With LDA, we obtain for a (100)-oriented surface of orthorhombic RbAgO2 (Cmcm) (thickness t = 7.0 Å) (remark: doubtful: it includes the strain energy of another functional's geometry) an E_surf of 0.28 J/m^2. Calculations on a neutral Pd vacancy (14-fold site) in YPd8Ga4 (C2/m) (26-atom cell) with HSE06 yield a DOS within ~0.4 eV of EF of 0.332 states/eV per atom. With LDA, we obtain for the (001) surface of CrRh2Te4 (C2/m) (11.8 Å film) a DOS within ~0.2 eV of EF of 0.816 states/eV per atom, a spin polarization near the Fermi level of 0.28 % and a largest local spin magnetic moment μ_spin of 2.327 Bohr magnetons. With r2SCAN+rVV10, we obtain for monoclinic Sr2Mg2GaSn (P21/m) a DOS within ~0.4 eV of EF of 0.418 states/eV per atom.